DFT results

formula & case & functional & remark & initial-state O 1s binding-energy shift (relative to its element's mean in the defect-free film) [eV] & initial-state O 1s binding-energy shift (relative to the same atom without the defect) [eV] \\
\hline
amorphous Ga2O3 & O atom (bonded to 3 Ga; 3.39 Å from the defect) (the higher in shift of 2 such) at an O vacancy (charge 0; the missing O was bonded to 3 Ga; nearest metals Ga at 1.7 Å, Ga at 1.9 Å, Ga at 3.1 Å, Ga at 3.2 Å and Ga at 3.7 Å) & r2SCAN & not checked against measurements; a learned potential made the glass; includes a lasting rearrangement of the glass; with the core hole its sign may differ & -0.02 & -0.30 \\
a-InGaZnO (In:Ga:Zn = 10:1:1) & O atom (bonded to 3 In; 3.13 Å from the defect) at an O vacancy holding one H (charge +1; as H on metal; the missing O was bonded to 4 In; nearest metals In at 2.2 Å, In at 2.2 Å, In at 2.3 Å, In at 2.3 Å and In at 3.4 Å) & r2SCAN & not checked against measurements; a learned potential made the glass; without the cell's charged background, about 0.2 eV higher per unit of positive charge; with the core hole its sign may differ & -0.05 & 0.10 \\
amorphous phase of InGaZnO4 (3 K/ps quench) & O atom (bonded to 3 In; 3.71 Å from the defect) at interstitial H (charge -1; as a hydroxyl; nearest metals In at 2.5 Å, In at 2.5 Å, In at 2.7 Å, Zn at 2.8 Å and Zn at 2.8 Å) & r2SCAN & not checked against measurements; a learned potential made the glass; it may ionize in a larger cell; metals trap two of the electrons, and in HSE06 such forms are almost never as stable as charge +1; includes a lasting rearrangement of the glass; without the cell's charged background, about 0.2 eV higher per unit of positive charge; with the core hole its sign may differ & -0.36 & 0.15 \\
amorphous indium zinc oxide with an atomic In:Zn ratio of 1:1 & O atom (bonded to 1 In and 3 Zn; 3.82 Å from the defect) at interstitial H (charge +1; as a hydroxyl; nearest metals Zn at 2.2 Å, Zn at 2.4 Å, Zn at 2.5 Å, In at 2.6 Å and In at 2.7 Å) & r2SCAN & not checked against measurements; a learned potential made the glass; includes a lasting rearrangement of the glass; without the cell's charged background, about 0.2 eV higher per unit of positive charge; with the core hole its sign may differ & 0.34 & 0.12 \\